First-principles data

Task: estimate the vdW-DF result for a neutral Mo vacancy (V_Mo) (site 1 of 3) in ordered MoSe₀.₅Te₁.₅ [P6̄m2, no. 187] (36-site supercell) (remark: doubtful).
Answer: cell spin magnetic moment 0.373 Bohr magnetons and maximum atom-resolved spin moment 0.054 Bohr magnetons

Q: What does BLYP give for the (001) surface of AlW2 [Fmmm] (6.5 Å film)?
A: The average DOS within approximately ±0.2 eV of the Fermi level is 1.228 states/eV per atom.

Task: estimate the PBE result for the (100) surface of ε-Ag3Sn [Pmmn] (9.8 Å film).
Answer: workfunction 4.37 eV

Q: What does PBEsol give for Sc incorporated on the Sn sublattice (Sc_Sn) in Pb₂SnTiO₆ [P4mm, no. 99] (substitution level 1/4)?
A: The length of lattice vector a is 5.591 Å, the lattice constant c is 4.230 Å, the mean distance between the dopant and its 6 nearest neighbours is 2.106 Å and the per-atom volume change ΔV/V_0 is 0.441 %.

Q: What does PBEsol give for the (1 0 0) surface plane of Si₂CGe [Pmn2₁, no. 31] (d_slab = 6.9 Å)?
A: The ionization potential (IP) is 4.81 eV.

Task: estimate the HSE06@PBE result for the (010) surface of HfZrSe4 [P21/m] (7.9 Å film).
Answer: CBM depth below vacuum 3.82 eV

Task: estimate the PET-OMat-S (machine-learned potential) result for Mn₆MgInC₂ [Fm3̄m, no. 225].
Answer: G_Hill 64.55 GPa, polycrystalline Young's modulus (Hill) 162.8 GPa, highest Γ-point phonon frequency of the simulation cell 628.0 cm^-1, ΔH_mix relative to Mn₃InC (Pm3̄m) and Mn₃MgC (Pm3̄m) -5.294 meV/atom, Poisson's ratio ν_H in the Hill approximation 0.261 and longitudinal sound velocity v_l (polycrystalline) 5.399 km/s

Q: What does PBEsol give for the (1 1 1) surface plane of cuprite-type silver(I) oxide (d_slab = 8.2 Å)?
A: The CBM depth below vacuum is 4.57 eV.

Q: What does PBE give for the (010) surface of Li2TaNbO6 [Amm2] (6.6 Å film)?
A: The CBM depth below vacuum is 3.68 eV.

Q: What does r2SCAN+D3(BJ)-ATM give for SrCu₂S₂ [I4/mmm, no. 139]?
A: The calculated energy band gap is 1.33 eV.

Task: estimate the LDA result for W incorporated on the Ti sublattice (W_Ti) in ordered Hf₀.₅Ti₀.₅N [P4/mmm, no. 123] (substitution level 1/8).
Answer: average DOS within approximately ±0.4 eV of the Fermi level 0.388 states/eV per atom

Task: estimate the PBEsol result for the (110) surface of RuNiAl2 [P4/mmm] (8.4 Å film).
Answer: average DOS within approximately ±0.2 eV of the Fermi level 0.545 states/eV per atom

Task: estimate the LDA result for neutral Cu in an interstitial position (Cuᵢ) in Se (selenium) [P3₁21, no. 152] (27-atom supercell, referenced to the pure elements) (remark: doubtful: it includes the strain energy of another functional's geometry).
Answer: formation enthalpy 1.04 eV

Task: estimate the PBE result for TiNbB₄ [Immm, no. 71].
Answer: average DOS within approximately ±0.4 eV of the Fermi level 0.255 states/eV per atom

Task: estimate the r2SCAN result for a neutral S vacancy (V_S) (next to 3 Mo) in ZrMoS₄ [P6̄m2, no. 187] (54-site supercell).
Answer: average DOS within approximately ±0.4 eV of the Fermi level 0.223 states/eV per atom

Task: estimate the PBEsol result for a neutral Nb vacancy (V_Nb) in K₂TaNbO₆ [Fm3̄m, no. 225] (40-site supercell).
Answer: cell spin magnetic moment 5 Bohr magnetons and maximum atom-resolved spin moment 0.512 Bohr magnetons

Task: estimate the rev-vdW-DF2 result for Ga3Al2As4Sb [R3m].
Answer: E_f -0.33 eV atom⁻¹

Q: What does PBEsol give for Co incorporated on the Mn sublattice (Co_Mn) in MnAl₆ [Cmcm, no. 63] (substitution level 1/4)?
A: The length of lattice vector a is 7.452 Å, the b lattice parameter is 6.424 Å, the lattice constant c is 8.734 Å, the mean distance between the dopant and its 10 nearest neighbours is 2.535 Å and the per-atom volume change ΔV/V_0 is -0.575 %.

Q: What does WC give for the (1 0 1) surface plane of khatyrkite (Al₂Cu) (d_slab = 9.4 Å) (remark: doubtful: it includes the strain energy of another functional's geometry)?
A: The γ_surf is 1.29 J/m².

Q: What does RPBE give for MnCoGe2 [P6/mmm]?
A: The net magnetization is 0.45 μ_B/atom.

Q: What does LDA give for ordered CsCl₀.₅I₀.₅ [R3̄m, no. 166]?
A: The length of lattice vector a is 4.990 Å, the lattice constant c is 24.79 Å, the D_calc is 3.989 g/cm3, the mean nearest-neighbour distance is 3.478 Å and the minimum distance between any two atoms is 3.405 Å.

Task: estimate the PBE result for Lu incorporated on the Zr sublattice (Lu_Zr) (site 1 of 2) in a sheet of HfZr₂TaS₈ (substitution level 1/4).
Answer: workfunction 5.33 eV

Q: What does PBE0@PBE give for BiBr₃ (bismuth tribromide) [P3̄1m, no. 162]?
A: The calculated largest energy gap near the Fermi level is 4.017 eV and the calculated E_LUMO − E_HOMO is 4.017 eV.

Q: What does r2SCAN give for Zn substituting for Tl in TlBiTe2 [R-3m] (1 in 7) (remark: doubtful)?
A: The cell spin magnetic moment is 0.250 Bohr magnetons and the maximum atom-resolved spin moment is 0.067 Bohr magnetons.

Task: estimate the PET-OMAD-S (machine-learned potential) result for the (11-20) surface of PbSiC2 [R3m] (5.1 Å film).
Answer: γ_surf 1.05 J/m²

Q: What does LDA give for CuO (copper(II) oxide) [P4₂/mmc, no. 131]?
A: The average DOS within approximately ±0.4 eV of the Fermi level is 0.565 states/eV per atom.

Q: What does r2SCAN give for SnGeSSe [R3m, no. 160]?
A: The length of lattice vector a is 3.981 Å and the lattice constant c is 21.56 Å.

Q: What does PBE give for In incorporated on the Si sublattice (In_Si) in HfSiC₂ [R3m, no. 160] (14.3% In-doped) (remark: doubtful: the k-points may have missed a band edge, or a crossing of bands)?
A: The calculated largest energy gap near the Fermi level is 1.342 eV.

Q: What does PBEsol give for the (112̄0) surface plane of Cd₂Zn₂S₃Te [P3m1, no. 156] (d_slab = 10.1 Å)?
A: The ionization potential (IP) is 5.16 eV.

Q: What does PBE give for the (0001) surface plane of hcp gold (d_slab = 12.2 Å)?
A: The workfunction is 5.29 eV.
Experimentally, Au (phase not stated) has a work function of 5.1 eV (clean surface in vacuum).

Q: What does MACE-MPA-0 (machine-learned potential) give for La₄Sn₂Pb [I4̄2d, no. 122]?
A: The atomic volume is 33.9 A^3/atom.

Task: estimate the r2SCAN result for O incorporated on the N sublattice (O_N) (site 1 of 2) in β-dichromium nitride (substitution level 1/9).
Answer: substitution energy E_sub -0.32 eV